At the r2SCAN+rVV10 level, KSe<sub>3</sub> (C2) (remark: without LO-TO splitting) shows a maximum zone-center phonon frequency (no LO-TO splitting) of 258 cm⁻¹.
According to r2SCAN, Y<sub>3</sub>BiRu<sub>4</sub>O<sub>14</sub> (R-3m) has a 298 K rms displacement ⟨u_c²⟩^(1/2) of oxygen atoms of 0.074 Å and an rms thermal displacement of O atoms normal to the c axis at 298 K of 0.074 Å.